DFT results

tetragonal K$_3$BaMgSi (space group P4/nmm) by a learned potential, on slabs that it relaxed and DFT didn't => area-weighted surface energy of the Wulff shape (MLIP-relaxed slabs, no DFT relaxation) 0.24 J/m2, relative area of the predominant {hkl} family on the equilibrium crystal shape (ECS), from MLIP-optimized slabs without DFT reoptimization 51 %, equilibrium morphology flatness from MLFF-optimised slabs without DFT re-optimisation 2.23, equilibrium morphology elongation (slabs optimised with an ML potential, not with DFT) 1, ECS sphericity from MLFF-relaxed slabs without DFT relaxation 0.82
SrZnSb2 (space group I4/mmm) by a learned potential, on slabs that it relaxed and DFT didn't => area-weighted surface energy of the Wulff shape (MLIP-relaxed slabs, no DFT relaxation) 0.63 J/m2, relative area of the predominant {hkl} family on the equilibrium crystal shape (ECS), from MLIP-optimized slabs without DFT reoptimization 45 %, equilibrium morphology flatness from MLFF-optimised slabs without DFT re-optimisation 1.06, equilibrium morphology elongation (slabs optimised with an ML potential, not with DFT) 1, ECS sphericity from MLFF-relaxed slabs without DFT relaxation 0.93
Pd<sub>2</sub>CaGe<sub>2</sub> (space group I4/mmm) by a learned potential, on slabs that it relaxed and DFT didn't => area-weighted surface energy of the Wulff shape (MLIP-relaxed slabs, no DFT relaxation) 1.18 J/m2, relative area of the predominant {hkl} family on the equilibrium crystal shape (ECS), from MLIP-optimized slabs without DFT reoptimization 44 %, equilibrium morphology flatness from MLFF-optimised slabs without DFT re-optimisation 1.2, equilibrium morphology elongation (slabs optimised with an ML potential, not with DFT) 1, ECS sphericity from MLFF-relaxed slabs without DFT relaxation 0.95